Calculated properties

potassium lithium iridium oxide K₃LiIrO₄ (C2/c, no. 15), neutral Li vacancy defect, supercell size: 36 atoms / r2SCAN+D3(BJ)-ATM / total magnetic moment per cell 11 μB / maximum local spin moment 1.367 μB
MnPd8 (I4/mmm), (110) surface, 11.6 Å film / DFT-PBEsol / work function 5.1 eV